Task: estimate the HSE06 hybrid DFT result for B on C's site in 3C-SiC (space group F-43m) (3C polytype, charge +1, spin 1, about C3v symmetry, nucleus: C with 4 Si at 1.88 to 1.90 Å, 3.09 Å from the atom with the most spin, mean of 6 alike) (remark: the ground state is unsure).
Answer: principal ¹³C hyperfine coupling constant of smallest magnitude 1.35 MHz, ¹³C hyperfine tensor eigenvalue with the second-largest absolute value 2.73 MHz, largest-magnitude principal value of the ¹³C hyperfine tensor 14.2 MHz and core contribution to A_iso(¹³C) -5.04 MHz

Q: What does HSE06 hybrid DFT give for a native carbon interstitial in diamond (carbon) (charge +1, spin 1/2, about D2 symmetry, nucleus: C with 4 C at 1.41 to 1.58 Å, 1.41 Å from the atom with the most spin, mean of 4 alike)?
A: The principal ¹³C hyperfine coupling constant of smallest magnitude is 13.5 MHz, the ¹³C hyperfine tensor eigenvalue with the second-largest absolute value is 16.1 MHz, the largest-magnitude principal value of the ¹³C hyperfine tensor is 25.6 MHz and the core contribution to A_iso(¹³C) is -0.20 MHz.